Calculated properties

Task: estimate the r2SCAN result for NbCu$_3$Se$_2$S$_2$ [No. 35].
Answer: refractive index for polarisation parallel to the a-axis 2.584, n (E ∥ b) 2.548 and index of refraction for c-polarized light 2.551